compound & symmetry & system & method & remark & effective mass of electrons [m_e] \\
\hline
Al$_{2}$TaAsO$_{8}$ & Cmmm & - & N12 & - & 0.63 \\
AlVO$_{4}$ & F$\bar{4}$3m & - & DFT (LDA) & - & 2.98 \\
MgCN$_{2}$ & R$\bar{3}$m & at 16 GPa & GLLB-SC & doubtful: the differences between the cells may be largely numerical noise or rounding & 1.07 \\
BaSnS$_{3}$ & R$\bar{3}$c & - & r2SCAN+D3(BJ)-ATM & - & 1.44 \\
ZnMoO4 & C2/c & - & r2SCAN+D3(BJ) & - & 1.81 \\
LiHTe & Ama2 & - & r2SCAN+D4 & doubtful & 0.58 \\
Ba2ZrGeO6 & P4/mmm & - & DFT-PBEsol & - & 0.31 \\
Au3N & Pm-3m & - & MN15-L & - & 0.31 \\
SrCdNBr & R-3m & - & r2SCAN+D3(BJ) & - & 0.22 \\
Y$_{2}$C$_{3}$N$_{6}$ & C2/m & - & DFT-PBEsol & - & 0.78 \\
CaBeZn2S4 & P3m1 & - & DFT (LDA) & - & 0.28 \\
InAl2GaBAs5 & Cm & - & DFT-PBEsol & - & 0.33 \\
CsMgSb & P4/nmm & - & LDA (VWN) & - & 0.29 \\
CsK$_{2}$TlCl$_{4}$ & P2/m & - & DFT (LDA) & - & 0.63 \\
Al$_{3}$InS$_{4}$Se$_{2}$ & Cm & - & TASK & doubtful & 0.50 \\
Cs$_{3}$RbS$_{2}$ & P$\bar{4}$m2 & - & DFT (r2SCAN) & - & 0.36 \\
ScInN$_{2}$ & P4/nmm & - & DFT (r2SCAN) & - & 0.35 \\
Cs$_{2}$SrCdBi$_{2}$ & P$\bar{4}$m2 & - & DFT (r2SCAN) & - & 0.11 \\
LiCu2VSeS3 & Cm & - & DFT (r2SCAN) & doubtful & 2.91 \\
MgZnSe2 & Pmma & - & DFT (r2SCAN) & - & 0.16 \\
KNa$_{5}$H$_{4}$F$_{2}$ & Cmmm & - & r2SCAN+D4 & - & 1.06 \\
Ag$_{2}$LiInBr$_{2}$Cl$_{4}$ & P1 & - & DFT (r2SCAN) & - & 0.44 \\
MgZn3Ge4O12 & C2 & - & DFT-PBEsol & - & 0.29 \\
HgWO$_{4}$ & I4$_{1}$/a & - & N12 & - & 0.57 \\
AgPbP & R3m & - & WC & doubtful: the gap is so narrow that the bands may be inverted & 0.07 \\
FrPdH & Cmcm & - & optB88-vdW & - & 0.51 \\
ZrPb$_{3}$O$_{8}$ & C222 & - & hybrid DFT (HSE06) & - & 0.29 \\
VCoSi & F$\bar{4}$3m & - & TASK & - & 0.39 \\
YTeH & C2/m & - & rVV10 & doubtful & 1.22 \\
RbLi2BiCl6 & R-3 & - & DFT (r2SCAN) & - & 1.12 \\
LuCN$_{2}$F & Cmcm & - & DFT (r2SCAN) & - & 0.55 \\
CsLi$_{2}$P & Pmmn & - & mTASK & - & 0.44 \\